Calculations on D019 WCo3 (space group P63/mmc) (+1.6% biaxial strain in the (10-10) plane, other dimensions held) with DFT (r2SCAN) yield a magnetic moment of 0.48 μ_B/atom.